Calculated properties

crystal; case; theory; pull-back force on Cl at 10.2 fs [eV/Å]; pull-back force on Cl at 22.09 fs [eV/Å]; pull-back force on Cl at 35.26 fs [eV/Å]; pull-back force on Cl at 57.26 fs [eV/Å]; pull-back force on Cl at 118.86 fs [eV/Å]; pull-back force on Cl at 190.52 fs [eV/Å]
Si(100)-(2×1), with one H on each dimer atom, then modified (added HCl: 2.5 per nm²); recoil ejection of Cl from the surface, kick along the outward normal to the Cl atom, which has 1 Cl-Si bond to the surface and is outermost, 1.18 nm² cell at 0 K, one trajectory after a recoil of 4.792 eV; r2SCAN molecular dynamics; 1.92; 2.48; 2.61; 2.69; 1.75; 2.09